Calculations on an O atom (bonded to 3 Ga; to 1 In and 3 Ga without the defect; 2.48 Å from the defect) at an O vacancy holding two H (charge 0; as two H on metals; the missing O was bonded to 3 Ga; nearest metals Ga at 1.9 Å, Ga at 2.3 Å, Ga at 2.7 Å, Ga at 3.0 Å and Ga at 3.3 Å) in amorphous indium gallium oxide with an atomic In:Ga ratio of 1:2 with DFT-r2SCAN (remark: such values missed their lab check; a learned potential made the glass; includes a lasting rearrangement of the glass) yield a nuclear quadrupole coupling constant C_Q of ¹⁷O of 4.36 MHz and a quadrupole asymmetry parameter η of 0.87.